First-principles data

formula & case & functional & remark & initial-state Zr 3d XPS shift produced by the defect at a single atomic site 1.9 Å from its center [eV] & initial-state Zr 3d XPS shift produced by the defect at a single atomic site 2.1 Å from its center [eV] & initial-state O 1s XPS shift produced by the defect at a single atomic site 2.2 Å from its center [eV] & initial-state O 1s XPS shift produced by the defect at a single atomic site 2.5 Å from its center [eV] & initial-state Zr 3d XPS shift produced by the defect at a single atomic site 2.6 Å from its center [eV] & change in O 1s binding energy on introducing the defect (initial-state model, single atom, lower in value of 2 kinds of site 2.7 Å from the defect centre) [eV] \\
\hline
amorphous Hf0.5Zr0.5O2 on amorphous SiO2 & O vacancy (charge -2; 5.6 Å into the amorphous Hf0.5Zr0.5O2 from the interface; nearest its centre are Zr at 1.9 Å, Zr at 2.1 Å and O at 2.2 Å) in a stack & PBEsol on HSE06 geometries & atoms' shifts narrowly missed their lab check; one small model of the interface; includes a wider rearrangement of the stack & -0.95 & -0.91 & -0.25 & -0.41 & -0.69 & -0.43 \\